formula  space group  case  method  remark  result  experiment
SrAg3Al2  P6/mmm  +3% uniaxial strain along [0001]  AM05  -  calculated band gap 0.00 eV  -
Ca₂NbBiO₆  R3  -  hybrid DFT (HSE06)  -  calculated E_g^dir 4.073 eV; median energy of optical excitations 7.746 eV  -
Ga₂Al₂As₃Sb  P3m1  -  GFN1-xTB (tight binding)  -  lowest zone-center optical phonon frequency (negative if imaginary) 24.15 cm⁻¹  -
Hf₃NiCo₂  P3̄m1  -  DFT (PBEsol)  -  ΔH_f -0.40 eV atom⁻¹  -
high-temperature hexagonal BaAl₂O₄  -  uniaxial strain ε = +1.2% along [0001]  DFT (PBEsol)  doubtful  harmonic average of the effective mass of holes over crystal directions 2.028 m_0  -
Hf5MnRh4  P4/mmm  -  WC  doubtful  D(E) averaged from about 0.2 eV below to about 0.2 eV above E_F 0.764 states/eV per atom  -
Sn₃Si₅C₆Ge₂  P3m1  biaxially strained by +1.6% in the (0001) plane  r²SCAN+rVV10  -  a-axis length 3.337 Å; cell length c 25.46 Å; mass per unit volume 4.827 g cm⁻³; mean nearest-neighbour distance 2.020 Å; minimum distance from Si to its nearest neighbors 1.863 Å; strain perpendicular to the (0001) plane -0.405 %  -
Cu₂ZnGeTe₄  Aem2  -  DFT (r2SCAN)  -  mass per unit volume 5.870 g cm⁻³; mean nearest-neighbour distance 2.566 Å; a-axis length 8.521 Å; b lattice parameter 8.614 Å; cell length c 11.96 Å  Cu2ZnGeTe4 (stannite, I-42m): density = 6.067 g/cm³ (300 K, X-ray)